DFT results

Crystal  Case  Theory  Remark  Result
amorphous In-Ga-Zn oxide (In:Ga:Zn = 3:2:1)  O atom (bonded to 2 In and 1 Ga; 2.77 Å from the defect) (the lower in coupling of 2 such) at an O vacancy (charge +2; the missing O was bonded to 2 In and 1 Ga; nearest metals Ga at 2.1 Å, In at 2.4 Å, In at 2.4 Å, In at 3.5 Å and Ga at 3.7 Å)  LAK on r2SCAN geometries  such values missed their lab check; a learned potential made the glass  C_Q (e²qQ/h) of ¹⁷O 3.28 MHz
gallium zinc oxide (amorphous, 1 Ga per 1 Zn)  O atom (bonded to 2 Ga and 1 Zn; 2.53 Å from the defect) at an O vacancy holding one H (charge -1; as H on metal; the missing O was bonded to 1 Ga and 3 Zn; nearest metals Zn at 1.7 Å, Ga at 1.7 Å, Zn at 1.8 Å, Zn at 2.1 Å and Zn at 3.7 Å)  LAK on r2SCAN geometries  such values missed their lab check; a learned potential made the glass; it may ionize in a larger cell; metals trap two of the electrons  C_Q (e²qQ/h) of ¹⁷O 4.48 MHz
amorphous In-Ga-Zn-O (In:Ga:Zn = 2:1:3)  O atom (bonded to 2 In and 2 Zn; 2.55 Å from the defect) at interstitial H (charge -1; as H on metal; nearest metals Ga at 1.6 Å, In at 1.9 Å, Zn at 2.7 Å, Zn at 3.0 Å and Ga at 3.2 Å)  HSE06 on r2SCAN geometries  such values missed their lab check; a learned potential made the glass; usually not the lowest form at this charge  C_Q (e²qQ/h) of ¹⁷O 2.60 MHz
amorphous In2O3  O atom (bonded to 3 In; 3.30 Å from the defect) at an O vacancy with one H 3.3 Å away (charge -1; as H on metal; the missing O was bonded to 3 In; the metals nearest to the vacant site are In at 1.4 Å, In at 1.9 Å, In at 2.3 Å, In at 3.1 Å and In at 3.8 Å)  r²SCAN  such values missed their lab check; a learned potential made the glass; metals trap two of the electrons, and in HSE06 such forms are almost never as stable as charge +1  C_Q (e²qQ/h) of ¹⁷O 4.84 MHz; electric-field-gradient (EFG) asymmetry η 0.58